Relaxed structures from a DFT study of In on Hf's site next to a vacancy of O in HfO2 (P21/c)

They can include metastable forms and reference structures, such as a clean host or a free molecule. Learned potentials proposed many of the starting structures, and made any amorphous part.

A periodic cell (Hf47InO95, charge +2, net moment 1 μB), relaxed in HSE06:
143
Lattice="-4.2463 10.3485 -5.2284 4.2463 10.3485 5.2284 11.134 -5.1742 -5.2284" pbc="T T T"
Hf 7.756 7.657 -9.055
O 6.581 6.48 -7.814
O 6.689 9.119 -7.75
O 6.626 3.893 -7.727
O 3.46 6.835 -7.071
O 8.507 1.747 -7.016
Hf 5.057 2.765 -6.764
Hf -0.007 7.987 -6.753
Hf 5.119 7.983 -6.746
Hf 7.332 0.218 -6.301
Hf 2.213 5.382 -6.323
Hf 2.213 10.559 -6.32
Hf 7.249 10.607 -6.323
Hf 7.221 5.222 -6.212
O 9.071 4.414 -6.122
O 9.043 -0.868 -6.028
O 3.922 4.267 -5.998
O -1.207 9.48 -6.006
O 3.935 9.458 -6.034
O 8.87 9.196 -5.897
O 5.752 11.692 -5.358
O 10.882 -3.833 -5.331
O 5.762 1.341 -5.333
O 10.9 1.328 -5.346
O 0.647 6.506 -5.348
O 5.729 6.485 -5.313
O 10.94 6.492 -5.329
O 0.65 11.675 -5.344
O 10.881 11.667 -5.341
O 6.234 3.844 -5.099
O 1.121 9.022 -5.119
O 6.234 9.021 -5.124
O 8.154 6.194 -4.619
O 8.105 11.236 -4.49
O 8.071 0.877 -4.414
O 2.946 6.059 -4.439
O 2.969 11.222 -4.447
O -2.162 11.286 -4.356
Hf 9.774 -0.191 -4.151
Hf 9.817 4.997 -4.17
Hf 9.807 15.281 -4.153
Hf 4.616 4.966 -4.107
Hf -0.446 10.139 -4.139
Hf 4.654 10.124 -4.129
Hf 9.844 10.176 -4.093
Hf 6.885 2.361 -3.671
Hf 12.028 2.365 -3.707
Hf 12.038 7.55 -3.704
Hf 1.763 7.553 -3.704
Hf 6.885 7.551 -3.716
Hf 1.803 12.727 -3.719
Hf 6.889 12.713 -3.718
Hf 12.049 12.723 -3.694
O 8.6 8.683 -3.463
O 8.657 -1.742 -3.417
O 3.452 3.483 -3.365
O 8.582 3.531 -3.443
O -1.635 8.641 -3.415
O 3.48 8.641 -3.399
O 3.514 13.811 -3.421
O 8.594 13.815 -3.412
O -1.723 13.828 -3.207
O 5.323 1.245 -2.72
O 10.435 1.283 -2.731
O 0.194 6.445 -2.725
O 5.331 6.427 -2.716
O 10.453 6.434 -2.742
O 0.241 11.574 -2.743
O 5.327 11.591 -2.736
O 10.461 11.601 -2.714
O 5.349 16.781 -2.728
O 0.771 14.317 -2.556
O 5.825 -1.268 -2.501
O 0.673 3.925 -2.507
O 5.787 3.912 -2.499
O 10.935 3.922 -2.507
O 0.689 9.079 -2.5
O 5.805 9.073 -2.502
O 10.915 9.094 -2.488
O 5.819 14.258 -2.503
O 7.681 6.841 -1.893
O 7.645 12.01 -1.859
O 12.808 1.606 -1.843
O 2.511 1.686 -1.811
O 7.651 1.714 -1.828
O 2.543 6.843 -1.836
O 12.771 6.874 -1.829
O 2.53 12.055 -1.824
O 2.532 17.239 -1.819
Hf -0.913 2.808 -1.557
Hf 4.223 2.788 -1.511
Hf 9.346 2.841 -1.546
Hf -0.888 7.981 -1.537
Hf 4.236 7.96 -1.521
Hf 9.368 7.961 -1.531
In -0.672 13.123 -1.515
Hf 4.244 13.146 -1.526
Hf 1.332 0.21 -1.074
Hf 1.34 5.398 -1.096
Hf 6.458 5.387 -1.088
Hf 11.596 5.382 -1.088
Hf 1.369 10.549 -1.094
Hf 6.449 10.542 -1.085
Hf 1.363 15.75 -1.088
O 8.167 4.301 -0.794
O 13.301 4.262 -0.761
O 3.047 9.438 -0.777
O 8.168 9.439 -0.802
O 3.062 14.646 -0.795
O 2.986 4.207 -0.697
O 4.875 6.479 -0.1
O 10.044 6.508 -0.121
O 4.886 11.664 -0.113
O 5.358 3.844 0.1
O 10.488 3.849 0.104
O 0.211 3.86 0.075
O 0.204 9.013 0.11
O 5.367 9.003 0.119
O 10.495 9.019 0.117
O 5.373 14.184 0.111
O 0.245 19.365 0.128
O 0.253 14.258 0.152
O 2.083 6.05 0.789
O 7.225 6.082 0.772
O 12.378 6.061 0.794
O 2.089 11.223 0.798
O 7.218 11.242 0.776
O 2.088 16.414 0.803
Hf 3.802 4.961 1.105
Hf 8.925 4.963 1.088
Hf 3.793 10.127 1.099
Hf 8.917 10.127 1.084
Hf 3.807 15.312 1.081
Hf 6.029 7.548 1.532
Hf 11.161 7.543 1.524
Hf 6.011 12.709 1.53
O 2.588 8.643 1.844
O 7.731 8.658 1.835
O 2.604 13.824 1.814
O 4.449 6.446 2.506
O 4.441 11.605 2.508
O 4.918 9.097 2.744
Hf 3.358 7.957 3.697

A periodic cell (Hf47InO95, charge +1), relaxed in HSE06:
143
Lattice="-4.2463 10.3485 -5.2284 4.2463 10.3485 5.2284 11.134 -5.1742 -5.2284" pbc="T T T"
Hf 7.752 7.65 -9.075
O 6.571 6.464 -7.82
O 6.717 9.091 -7.755
O 6.627 3.886 -7.728
O 3.461 6.843 -7.064
O 8.502 1.743 -7.019
Hf 5.061 2.752 -6.774
Hf -0.012 7.983 -6.751
Hf 5.132 7.988 -6.742
Hf 7.322 0.213 -6.316
Hf 2.219 5.383 -6.324
Hf 2.212 10.561 -6.311
Hf 7.37 10.553 -6.316
Hf 7.215 5.22 -6.215
O 9.065 4.416 -6.126
O 9.043 -0.863 -6.035
O 3.931 4.274 -6.008
O 9.005 9.391 -5.969
O -1.202 9.486 -6.016
O 3.933 9.457 -6.035
O 10.896 1.339 -5.355
O 5.772 11.678 -5.357
O 10.878 -3.827 -5.34
O 5.758 1.336 -5.332
O 0.653 6.509 -5.349
O 5.726 6.479 -5.316
O 10.917 6.518 -5.336
O 0.641 11.676 -5.34
O 10.898 11.689 -5.342
O 6.237 3.837 -5.101
O 1.117 9.025 -5.116
O 6.238 9.007 -5.121
O 8.15 6.198 -4.62
O 8.096 11.239 -4.452
O 8.071 0.874 -4.42
O 2.942 6.051 -4.428
O -2.192 11.238 -4.357
O 2.966 11.226 -4.444
Hf 9.781 -0.186 -4.151
Hf 9.814 5.004 -4.168
Hf 4.622 4.966 -4.11
Hf -0.458 10.142 -4.132
Hf 4.67 10.134 -4.144
Hf 9.794 10.11 -4.14
Hf 9.809 15.283 -4.15
Hf 6.894 2.357 -3.672
Hf 12.022 2.376 -3.706
Hf 1.767 7.563 -3.704
Hf 6.898 7.556 -3.699
Hf 12.031 7.559 -3.705
Hf 1.783 12.726 -3.706
Hf 6.882 12.709 -3.725
Hf 12.029 12.705 -3.701
O 8.663 -1.735 -3.413
O 3.466 3.466 -3.384
O 8.588 3.524 -3.447
O -1.638 8.629 -3.422
O 3.489 8.641 -3.41
O 8.585 8.67 -3.361
O -1.681 13.754 -3.358
O 3.505 13.81 -3.42
O 8.593 13.814 -3.419
O 5.324 1.248 -2.713
O 10.447 1.267 -2.744
O 0.196 6.449 -2.73
O 5.329 6.429 -2.716
O 10.452 6.429 -2.736
O 0.22 11.584 -2.734
O 5.321 11.596 -2.735
O 10.452 11.586 -2.724
O 5.352 16.782 -2.726
O 0.758 14.322 -2.553
O 5.821 -1.266 -2.495
O 0.679 3.933 -2.513
O 5.792 3.912 -2.502
O 10.933 3.925 -2.508
O 0.682 9.087 -2.501
O 5.805 9.082 -2.498
O 10.921 9.075 -2.48
O 5.815 14.263 -2.506
O 7.677 6.819 -1.874
O 2.499 1.707 -1.793
O 7.657 1.706 -1.83
O 12.777 1.699 -1.831
O 2.529 6.875 -1.826
O 12.771 6.879 -1.824
O 7.632 12.021 -1.843
O 2.524 12.062 -1.822
O 2.524 17.239 -1.818
Hf -0.915 2.814 -1.563
Hf 4.223 2.793 -1.514
Hf 9.37 2.812 -1.54
Hf -0.898 7.984 -1.544
Hf 4.234 7.972 -1.523
Hf 9.356 7.971 -1.521
In -0.751 13.194 -1.508
Hf 4.239 13.152 -1.531
Hf 1.329 0.205 -1.075
Hf 1.338 5.409 -1.103
Hf 6.458 5.377 -1.084
Hf 11.594 5.387 -1.088
Hf 6.447 10.546 -1.078
Hf 1.344 10.572 -1.095
Hf 1.346 15.746 -1.082
O 3.018 4.266 -0.757
O 8.171 4.281 -0.792
O 13.312 4.287 -0.768
O 8.155 9.438 -0.767
O 3.043 9.46 -0.792
O 3.069 14.657 -0.801
O 4.879 6.486 -0.103
O 10.046 6.5 -0.109
O 4.885 11.672 -0.114
O 5.355 3.838 0.1
O 10.494 3.845 0.102
O 0.214 3.868 0.061
O 0.197 9.028 0.108
O 5.359 9.007 0.12
O 10.493 9.02 0.126
O 5.378 14.186 0.107
O 0.243 19.373 0.128
O 0.305 14.259 0.175
O 2.066 6.038 0.803
O 7.222 6.073 0.779
O 12.38 6.065 0.801
O 2.076 11.226 0.795
O 7.208 11.236 0.795
O 2.098 16.416 0.804
Hf 3.792 4.954 1.097
Hf 8.924 4.958 1.084
Hf 3.784 10.134 1.09
Hf 8.914 10.125 1.095
Hf 3.808 15.316 1.075
Hf 6.021 7.544 1.533
Hf 11.163 7.544 1.53
Hf 6.008 12.715 1.531
O 2.596 8.647 1.824
O 7.73 8.649 1.837
O 2.617 13.817 1.808
O 4.439 6.447 2.5
O 4.44 11.606 2.504
O 4.921 9.099 2.739
Hf 3.357 7.964 3.698

A periodic cell (Hf47InO95, charge -1), relaxed in HSE06:
143
Lattice="-4.2463 10.3485 -5.2284 4.2463 10.3485 5.2284 11.134 -5.1742 -5.2284" pbc="T T T"
Hf 7.764 7.595 -9.029
O 6.329 6.424 -7.925
O 6.675 3.904 -7.728
O 6.708 9.084 -7.739
O 8.517 1.718 -7.032
O 3.425 6.873 -7.047
Hf 5.107 2.783 -6.768
Hf -0.044 7.959 -6.755
Hf 5.127 7.99 -6.753
In 9.583 7.511 -6.722
Hf 7.326 0.213 -6.316
Hf 7.3 5.336 -6.298
Hf 2.218 5.386 -6.317
Hf 2.202 10.57 -6.298
Hf 7.38 10.557 -6.304
O 9.069 4.352 -6.065
O 9.041 -0.874 -6.03
O 3.943 4.295 -6.028
O -1.203 9.475 -6.032
O 3.927 9.468 -6.034
O 9.061 9.488 -6.006
O 10.884 -3.835 -5.358
O 10.888 1.328 -5.35
O 5.762 1.338 -5.334
O 0.655 6.507 -5.346
O 5.767 6.502 -5.346
O 10.909 6.486 -5.281
O 0.621 11.679 -5.342
O 5.767 11.681 -5.345
O 10.891 11.696 -5.341
O 6.264 3.853 -5.129
O 1.111 9.017 -5.108
O 6.239 9.015 -5.116
O 8.088 6.062 -4.457
O 8.075 0.87 -4.425
O 2.959 6.047 -4.427
O -2.199 11.204 -4.389
O 2.95 11.226 -4.436
O 8.088 11.238 -4.429
Hf 9.82 10.103 -4.167
Hf 9.793 -0.198 -4.149
Hf 4.664 4.959 -4.139
Hf 9.823 4.972 -4.129
Hf -0.448 10.131 -4.128
Hf 4.657 10.148 -4.147
Hf 9.811 15.301 -4.14
Hf 6.902 2.369 -3.692
Hf 12.032 2.368 -3.706
Hf 1.771 7.555 -3.699
Hf 6.895 7.552 -3.693
Hf 12.012 7.574 -3.722
Hf 1.719 12.749 -3.66
Hf 6.897 12.714 -3.709
Hf 12.039 12.698 -3.714
O -1.677 13.799 -3.537
O 8.635 -1.717 -3.411
O 3.495 3.451 -3.425
O 8.619 3.459 -3.43
O -1.635 8.632 -3.411
O 3.494 8.637 -3.415
O 8.611 8.628 -3.403
O 3.517 13.787 -3.43
O 8.615 13.816 -3.414
O 5.327 1.251 -2.721
O 10.452 1.257 -2.739
O 0.205 6.432 -2.729
O 5.324 6.426 -2.73
O 10.443 6.431 -2.708
O 0.234 11.538 -2.737
O 5.337 11.597 -2.73
O 10.461 11.594 -2.727
O 5.337 16.773 -2.724
O 0.797 14.339 -2.614
O 5.797 -1.266 -2.486
O 0.689 3.922 -2.509
O 5.81 3.917 -2.524
O 10.931 3.927 -2.495
O 0.685 9.065 -2.488
O 5.806 9.089 -2.494
O 10.913 9.075 -2.457
O 5.819 14.267 -2.5
O 2.503 1.721 -1.798
O 7.645 1.708 -1.821
O 12.76 1.733 -1.814
O 2.521 6.893 -1.82
O 7.641 6.874 -1.823
O 12.77 6.885 -1.823
O 2.536 12.057 -1.819
O 7.643 12.052 -1.816
O 2.499 17.21 -1.821
Hf -0.908 2.811 -1.556
Hf 4.231 2.805 -1.527
Hf 9.366 2.799 -1.531
Hf -0.891 7.977 -1.53
Hf 4.231 7.983 -1.518
Hf 9.355 7.97 -1.515
Hf 4.234 13.154 -1.536
Hf 1.331 0.208 -1.086
Hf 1.349 5.399 -1.096
Hf 6.45 5.381 -1.085
Hf 11.594 5.397 -1.082
Hf 1.317 10.6 -1.092
Hf 6.456 10.558 -1.08
Hf 1.272 15.653 -1.104
O 3.064 4.323 -0.835
O 8.183 4.3 -0.81
O 13.308 4.303 -0.784
O 3.041 9.474 -0.799
O 8.172 9.468 -0.785
O 3.063 14.648 -0.807
O 4.895 6.506 -0.112
O 10.029 6.508 -0.1
O 4.896 11.684 -0.117
O 5.365 3.83 0.063
O 10.496 3.844 0.113
O 0.214 3.857 0.077
O 0.222 9.01 0.118
O 5.36 9.018 0.12
O 10.486 9.021 0.138
O 5.379 14.193 0.108
O 0.241 19.372 0.12
O 0.338 14.291 0.238
O 7.21 6.049 0.79
O 2.071 6.057 0.793
O 12.353 6.063 0.807
O 7.201 11.221 0.809
O 2.095 11.255 0.786
O 2.108 16.425 0.793
Hf 3.797 4.919 1.116
Hf 8.915 4.947 1.086
Hf 3.78 10.139 1.08
Hf 8.912 10.124 1.103
Hf 3.788 15.316 1.07
Hf 6.004 7.523 1.54
Hf 11.148 7.547 1.539
Hf 6.012 12.724 1.527
O 7.726 8.628 1.819
O 2.596 8.658 1.821
O 2.625 13.814 1.813
O 4.402 6.454 2.502
O 4.448 11.605 2.496
O 4.923 9.097 2.733
Hf 3.359 7.971 3.702

A periodic cell (Hf47InO95, charge +2, net moment 1 μB), relaxed in DD-r2SCAN (22% exact exchange):
143
Lattice="-4.2408 10.328 -5.2028 4.2408 10.328 5.2028 11.0645 -5.164 -5.2028" pbc="T T T"
Hf 7.695 7.648 -9.012
O 6.515 6.472 -7.777
O 6.582 3.891 -7.694
O 6.643 9.107 -7.717
O 8.431 1.77 -6.961
O 3.409 6.846 -7.018
Hf 5.018 2.761 -6.729
Hf -0.023 7.971 -6.718
Hf 5.08 7.965 -6.714
Hf 7.279 0.218 -6.27
Hf 2.184 5.372 -6.292
Hf 2.186 10.537 -6.289
Hf 7.184 10.591 -6.294
Hf 7.176 5.216 -6.187
O 9.028 4.432 -6.114
O 8.998 -0.841 -6.017
O 3.902 4.283 -5.987
O -1.204 9.483 -5.992
O 3.919 9.464 -6.024
O 8.813 9.184 -5.894
O 10.809 -3.822 -5.301
O 5.714 1.344 -5.301
O 10.826 1.331 -5.315
O 0.623 6.498 -5.316
O 5.685 6.478 -5.285
O 10.871 6.485 -5.299
O 10.805 11.648 -5.31
O 0.628 11.656 -5.314
O 5.7 11.676 -5.326
O 6.198 3.838 -5.079
O 1.11 9.005 -5.099
O 6.2 9.004 -5.102
O 8.099 6.177 -4.587
O 8.041 11.197 -4.455
O 8.006 0.857 -4.373
O 2.906 6.029 -4.399
O 2.93 11.181 -4.406
O -2.172 11.251 -4.32
Hf 9.718 -0.186 -4.131
Hf 4.588 4.962 -4.087
Hf 9.764 4.994 -4.149
Hf -0.452 10.124 -4.118
Hf 4.624 10.109 -4.107
Hf 9.785 10.158 -4.067
Hf 9.753 15.259 -4.13
Hf 6.84 2.363 -3.655
Hf 11.959 2.366 -3.691
Hf 1.745 7.544 -3.686
Hf 6.846 7.544 -3.694
Hf 11.968 7.541 -3.686
Hf 1.786 12.707 -3.701
Hf 6.846 12.694 -3.699
Hf 11.978 12.703 -3.677
O 8.624 -1.759 -3.421
O 3.444 3.459 -3.368
O 8.543 3.513 -3.443
O -1.621 8.605 -3.417
O 3.471 8.606 -3.401
O 8.564 8.652 -3.449
O 3.503 13.766 -3.421
O 8.56 13.771 -3.412
O -1.711 13.793 -3.2
O 5.285 1.243 -2.702
O 10.368 1.283 -2.714
O 0.18 6.434 -2.707
O 5.294 6.415 -2.699
O 10.391 6.422 -2.723
O 0.23 11.55 -2.727
O 5.289 11.57 -2.717
O 10.397 11.577 -2.694
O 5.31 16.75 -2.709
O 5.798 -1.26 -2.493
O 0.671 3.923 -2.501
O 5.76 3.91 -2.49
O 10.883 3.918 -2.499
O 0.686 9.066 -2.492
O 5.777 9.061 -2.492
O 10.867 9.08 -2.479
O 5.793 14.235 -2.495
O 0.766 14.291 -2.544
O 7.628 6.844 -1.865
O 12.732 1.617 -1.821
O 2.482 1.706 -1.785
O 7.595 1.735 -1.801
O 2.513 6.853 -1.81
O 12.691 6.884 -1.801
O 7.592 12.008 -1.831
O 2.499 12.055 -1.796
O 2.5 17.228 -1.789
Hf -0.909 2.802 -1.549
Hf 4.203 2.782 -1.504
Hf 9.297 2.838 -1.537
Hf 4.216 7.944 -1.513
Hf 9.319 7.949 -1.523
Hf -0.886 7.965 -1.529
In -0.666 13.091 -1.511
Hf 4.222 13.12 -1.518
Hf 1.323 0.209 -1.07
Hf 1.33 5.388 -1.092
Hf 6.422 5.375 -1.081
Hf 11.536 5.372 -1.082
Hf 1.36 10.527 -1.088
Hf 6.415 10.522 -1.078
Hf 1.352 15.718 -1.082
O 8.139 4.315 -0.804
O 13.248 4.274 -0.773
O 3.047 9.443 -0.792
O 8.139 9.441 -0.807
O 3.06 14.64 -0.808
O 2.985 4.22 -0.712
O 4.846 6.471 -0.095
O 9.989 6.499 -0.113
O 4.857 11.646 -0.107
O 5.339 3.836 0.098
O 10.446 3.842 0.099
O 0.219 3.854 0.068
O 0.212 8.997 0.104
O 5.349 8.986 0.116
O 10.452 9.003 0.112
O 0.25 14.229 0.144
O 5.355 14.157 0.105
O 0.253 19.327 0.124
O 2.063 6.023 0.799
O 12.307 6.032 0.809
O 7.179 6.053 0.789
O 2.069 11.183 0.813
O 7.173 11.204 0.791
O 2.064 16.361 0.82
Hf 3.788 4.955 1.101
Hf 8.889 4.961 1.084
Hf 3.781 10.113 1.095
Hf 8.879 10.112 1.081
Hf 3.795 15.288 1.077
Hf 6.003 7.539 1.526
Hf 11.111 7.535 1.516
Hf 5.986 12.691 1.523
O 2.596 8.61 1.818
O 7.713 8.624 1.812
O 2.613 13.777 1.786
O 4.431 6.431 2.499
O 4.423 11.582 2.502
O 4.909 9.083 2.727
Hf 3.355 7.942 3.681

A periodic cell (Hf47InO95, charge +1), relaxed in DD-r2SCAN (22% exact exchange):
143
Lattice="-4.2408 10.328 -5.2028 4.2408 10.328 5.2028 11.0645 -5.164 -5.2028" pbc="T T T"
Hf 7.689 7.638 -9.032
O 6.502 6.455 -7.783
O 6.582 3.883 -7.694
O 6.673 9.076 -7.721
O 8.425 1.766 -6.963
O 3.41 6.853 -7.01
Hf 5.022 2.747 -6.739
Hf -0.029 7.967 -6.717
Hf 5.092 7.97 -6.709
Hf 7.269 0.212 -6.285
Hf 2.189 5.371 -6.292
Hf 2.183 10.539 -6.28
Hf 7.315 10.531 -6.285
Hf 7.168 5.213 -6.19
O 9.022 4.433 -6.118
O 8.998 -0.837 -6.024
O 3.911 4.288 -5.996
O 8.956 9.385 -5.956
O -1.199 9.49 -6.003
O 3.913 9.461 -6.024
O 10.804 -3.816 -5.309
O 5.709 1.337 -5.3
O 10.822 1.341 -5.323
O 0.63 6.501 -5.317
O 5.682 6.47 -5.287
O 10.846 6.511 -5.304
O 0.618 11.657 -5.308
O 5.723 11.659 -5.326
O 10.824 11.668 -5.311
O 6.2 3.83 -5.081
O 1.104 9.007 -5.095
O 6.201 8.99 -5.1
O 8.092 6.176 -4.585
O 8.006 0.853 -4.379
O 2.902 6.02 -4.387
O 2.927 11.186 -4.404
O 8.033 11.2 -4.413
O -2.206 11.2 -4.319
Hf 9.725 -0.18 -4.13
Hf 4.592 4.961 -4.089
Hf 9.76 5 -4.147
Hf -0.466 10.128 -4.11
Hf 4.639 10.12 -4.123
Hf 9.739 10.094 -4.121
Hf 9.754 15.261 -4.126
Hf 6.85 2.358 -3.655
Hf 11.953 2.376 -3.688
Hf 6.852 7.547 -3.68
Hf 11.961 7.549 -3.687
Hf 1.748 7.554 -3.686
Hf 1.764 12.707 -3.687
Hf 6.839 12.689 -3.706
Hf 11.959 12.686 -3.683
O 8.63 -1.752 -3.416
O 3.457 3.439 -3.386
O 8.55 3.503 -3.448
O -1.624 8.594 -3.423
O 3.479 8.606 -3.411
O 8.547 8.639 -3.357
O -1.669 13.714 -3.355
O 3.494 13.765 -3.419
O 8.559 13.77 -3.418
O 5.286 1.246 -2.695
O 10.383 1.264 -2.725
O 0.182 6.438 -2.711
O 5.29 6.416 -2.698
O 10.389 6.417 -2.717
O 0.207 11.563 -2.714
O 5.284 11.574 -2.716
O 10.388 11.563 -2.705
O 5.312 16.75 -2.707
O 5.794 -1.259 -2.488
O 0.677 3.93 -2.505
O 5.764 3.909 -2.493
O 10.88 3.921 -2.5
O 0.679 9.075 -2.493
O 5.777 9.069 -2.489
O 10.869 9.062 -2.474
O 5.788 14.24 -2.498
O 0.751 14.295 -2.542
O 2.468 1.729 -1.764
O 7.602 1.725 -1.804
O 12.697 1.716 -1.803
O 7.622 6.826 -1.846
O 2.498 6.885 -1.798
O 12.691 6.889 -1.796
O 7.577 12.02 -1.815
O 2.494 12.062 -1.793
O 2.492 17.229 -1.788
Hf -0.912 2.807 -1.554
Hf 4.201 2.787 -1.505
Hf 9.322 2.806 -1.531
Hf -0.896 7.968 -1.536
Hf 4.212 7.956 -1.514
Hf 9.31 7.955 -1.512
Hf 4.217 13.125 -1.522
In -0.749 13.163 -1.502
Hf 1.32 0.204 -1.071
Hf 1.328 5.398 -1.098
Hf 6.423 5.366 -1.077
Hf 11.535 5.376 -1.082
Hf 1.334 10.55 -1.089
Hf 6.413 10.525 -1.072
Hf 1.337 15.713 -1.077
O 3.017 4.28 -0.771
O 8.143 4.293 -0.802
O 13.26 4.301 -0.781
O 8.128 9.441 -0.778
O 3.043 9.465 -0.806
O 3.068 14.652 -0.815
O 4.85 6.478 -0.097
O 9.991 6.492 -0.103
O 4.856 11.653 -0.108
O 5.337 3.83 0.098
O 10.452 3.838 0.098
O 0.22 3.861 0.056
O 0.204 9.01 0.102
O 5.341 8.989 0.115
O 10.451 9.003 0.12
O 5.36 14.158 0.102
O 0.25 19.334 0.124
O 0.31 14.227 0.166
O 2.045 6.008 0.817
O 7.176 6.043 0.795
O 12.308 6.035 0.817
O 2.055 11.184 0.812
O 7.162 11.195 0.811
O 2.076 16.364 0.821
Hf 3.778 4.949 1.095
Hf 8.887 4.954 1.081
Hf 3.773 10.119 1.086
Hf 8.876 10.111 1.091
Hf 3.795 15.291 1.071
Hf 5.995 7.534 1.526
Hf 11.113 7.535 1.522
Hf 5.983 12.696 1.524
O 2.605 8.61 1.798
O 7.713 8.614 1.812
O 2.627 13.77 1.78
O 4.42 6.432 2.494
O 4.422 11.583 2.498
O 4.912 9.085 2.721
Hf 3.354 7.948 3.682

A periodic cell (Hf47InO95, charge -1), relaxed in DD-r2SCAN (22% exact exchange):
143
Lattice="-4.2408 10.328 -5.2028 4.2408 10.328 5.2028 11.0645 -5.164 -5.2028" pbc="T T T"
Hf 7.7 7.579 -8.984
O 6.265 6.413 -7.883
O 6.629 3.902 -7.694
O 6.662 9.069 -7.707
O 8.441 1.737 -6.978
O 3.374 6.881 -6.994
Hf 5.067 2.776 -6.733
In 9.534 7.51 -6.696
Hf -0.06 7.941 -6.721
Hf 5.086 7.971 -6.721
Hf 7.272 0.21 -6.286
Hf 7.254 5.33 -6.271
Hf 2.188 5.373 -6.286
Hf 2.173 10.546 -6.267
Hf 7.326 10.533 -6.275
O 9.023 4.362 -6.051
O 8.994 -0.851 -6.019
O 3.921 4.307 -6.016
O -1.2 9.477 -6.02
O 3.906 9.47 -6.022
O 9.02 9.489 -6.002
O 10.81 -3.825 -5.326
O 5.713 1.337 -5.303
O 10.814 1.329 -5.318
O 0.631 6.496 -5.315
O 5.721 6.493 -5.316
O 10.835 6.478 -5.253
O 0.598 11.658 -5.309
O 5.718 11.661 -5.313
O 10.818 11.675 -5.309
O 6.225 3.843 -5.108
O 1.097 8.998 -5.088
O 6.203 8.996 -5.097
O 8.009 0.847 -4.385
O 2.919 6.015 -4.387
O 8.022 6.027 -4.414
O -2.215 11.161 -4.353
O 2.91 11.185 -4.395
O 8.023 11.193 -4.39
Hf 9.737 -0.195 -4.128
Hf 4.633 4.952 -4.119
Hf 9.764 4.965 -4.108
Hf -0.457 10.115 -4.107
Hf 4.626 10.132 -4.126
Hf 9.763 10.085 -4.147
Hf 9.754 15.276 -4.119
Hf 6.857 2.368 -3.675
Hf 11.961 2.367 -3.687
Hf 1.752 7.543 -3.681
Hf 6.85 7.54 -3.676
Hf 11.941 7.561 -3.705
Hf 6.854 12.692 -3.691
Hf 11.968 12.678 -3.695
Hf 1.698 12.725 -3.64
O -1.659 13.745 -3.54
O 8.599 -1.734 -3.413
O 3.484 3.424 -3.425
O 8.582 3.432 -3.43
O -1.622 8.596 -3.411
O 3.483 8.6 -3.417
O 8.575 8.59 -3.407
O 3.499 13.743 -3.428
O 8.579 13.769 -3.415
O 5.288 1.247 -2.702
O 10.389 1.252 -2.719
O 0.19 6.418 -2.71
O 5.285 6.412 -2.712
O 10.379 6.415 -2.689
O 0.211 11.52 -2.714
O 5.298 11.574 -2.711
O 10.397 11.57 -2.709
O 5.297 16.739 -2.705
O 0.782 14.309 -2.597
O 5.77 -1.26 -2.479
O 0.685 3.918 -2.502
O 5.781 3.912 -2.514
O 10.878 3.92 -2.488
O 0.681 9.053 -2.482
O 5.777 9.074 -2.488
O 10.859 9.06 -2.451
O 5.789 14.242 -2.493
O 2.472 1.739 -1.771
O 7.589 1.725 -1.794
O 12.678 1.751 -1.786
O 2.489 6.902 -1.792
O 7.584 6.882 -1.795
O 12.688 6.892 -1.794
O 7.588 12.05 -1.789
O 2.505 12.051 -1.792
O 2.47 17.197 -1.794
Hf -0.906 2.803 -1.547
Hf 4.208 2.797 -1.518
Hf 9.318 2.79 -1.522
Hf -0.889 7.959 -1.521
Hf 4.208 7.964 -1.51
Hf 9.307 7.952 -1.508
Hf 4.21 13.125 -1.528
Hf 1.321 0.205 -1.082
Hf 1.338 5.385 -1.091
Hf 6.415 5.369 -1.08
Hf 11.533 5.383 -1.077
Hf 6.421 10.535 -1.075
Hf 1.305 10.576 -1.085
Hf 1.263 15.622 -1.098
O 3.063 4.337 -0.849
O 8.155 4.311 -0.822
O 13.256 4.316 -0.798
O 3.039 9.475 -0.812
O 8.145 9.47 -0.799
O 3.06 14.64 -0.819
O 4.864 6.495 -0.105
O 9.973 6.497 -0.094
O 4.866 11.663 -0.111
O 0.221 3.848 0.072
O 5.346 3.822 0.063
O 10.452 3.834 0.108
O 0.23 8.991 0.113
O 5.342 8.998 0.114
O 10.443 9.002 0.132
O 5.36 14.163 0.103
O 0.247 19.332 0.114
O 0.34 14.256 0.228
O 2.049 6.022 0.81
O 7.165 6.018 0.803
O 12.28 6.03 0.822
O 2.073 11.211 0.802
O 7.154 11.179 0.823
O 2.086 16.374 0.809
Hf 3.783 4.914 1.111
Hf 8.876 4.941 1.082
Hf 3.769 10.122 1.075
Hf 8.875 10.108 1.098
Hf 3.775 15.289 1.067
Hf 5.979 7.513 1.531
Hf 11.097 7.536 1.531
Hf 5.987 12.703 1.519
O 2.605 8.619 1.795
O 7.71 8.592 1.793
O 2.632 13.766 1.787
O 4.385 6.438 2.494
O 4.429 11.581 2.489
O 4.914 9.081 2.714
Hf 3.355 7.953 3.686
